Simulation summary

r2SCAN predicts that SrSnS2 (R-3m, No. 166) has a calculated density of 4.24 g/cm^3 and an atomisation energy per atom of 4.12 eV per atom.

HSE06 predicts that LiTlO (R-3m, No. 166) has a calculated band gap Eg of 1.9 eV.

Measurements on Ca5Hg3 (I4/mcm) find a formation enthalpy of -360 kJ/mol (298 K, Knudsen effusion mass spectrometry). r2SCAN gives Ca5Hg3 (I4/mcm) a formation energy of -0.5 eV per atom.

anisotropic Eliashberg theory in PBEsol predicts that YbTl3 (Pm-3m, No. 221) has an anisotropic Eliashberg Tc of 0.4 K.